DFT results

When a Si vacancy with 3 N in place of 3 C beside it near the interface of SiO2 on the polar faces of 4H-SiC (at a depth of 3.2 Å in 4H-SiC, measured from interface 1 between its Si face (0001) and SiO2) is calculated with r²SCAN (remark: one site in one model; the same calculation in HSE06 missed its lab check), the thermodynamic transition level ε(0/-1) relative to the 4H-SiC valence band maximum is 1.05 eV.